First-principles data

At the MS2 level, tetragonal HfO₂ (space group P4₂/nmc) (remark: doubtful: it includes the strain energy of another functional's geometry) shows a formation energy per atom of -3.48 eV atom⁻¹. When HfO2 (monoclinic, P21/c) is measured, the formation enthalpy is -3.9547 eV/atom (298 K).
At the HSE06 level, a neutral O vacancy (site 2 of 4) in tetragonal K₃Ta₂NbO₉ (space group P4/mmm) (30 atoms/cell) (remark: doubtful: the moment doesn't fit the electron count, so bands are partly filled on this k-mesh) shows a calculated widest band gap in the vicinity of the Fermi level of 2.815 eV, a calculated E_gap (HOMO-LUMO) of 0.000 eV, a total spin moment m_s of the cell of 1.494 μ_B and a largest atomic spin magnetic moment of 0.197 μ_B.
According to PBE, a (001)-oriented surface of rutile (TiO₂) (5.9 Å thick film) has a calculated E_g^dir of 2.752 eV. When bulk TiO2 (rutile, P42/mnm) is measured, the smallest direct gap is 3.2 eV.
At the PBEsol level, Br substituting for Se in Th2N2Se (space group I4/mmm) (1 in 5) shows an energy of substitution of 0.89 eV.
According to PBEsol, P substituting for Se in Zn2SeS (space group P-4m2) (under +2% of biaxial strain in the (001) plane, 1 in 8) has an a of 3.966 Å, a cell parameter along the c axis of 5.330 Å, an average distance from the dopant site to its 4 nearest neighbors of 2.298 Å and a relative change in mean atomic volume of -0.722 %.
At the PBEsol level, a neutral Pt vacancy in 1T-PtTe₂ (27 atoms/cell) shows an average outward movement of the atoms coordinating the defect site of 0.128 Å and a max. displacement of host atoms of 0.128 Å.
According to PET-MAD-S 1.6 (machine-learned potential), a neutral Se vacancy (next to 3 Nb) in trigonal WNbS₂Se₂ (space group P3m1) (24-atom cell, chemical potentials of the pure elements) (remark: doubtful: it includes the strain energy of another functional's geometry) has an E_form of 2.32 eV.
At the PBEsol level, tetragonal KAlTe₂ (space group I4/mcm) shows a max. Γ phonon freq. (computed cell) of 337.2 cm⁻¹.